{"formula": "BaTiS3", "sg": "Pm-3m", "xc": "MACE-MPA-0 (machine-learned potential)", "longitudinal speed of sound in a polycrystal [km/s]": 5.147, "transverse speed of sound in a polycrystal [km/s]": 2.830, "elastic Debye temperature [K]": 333.1}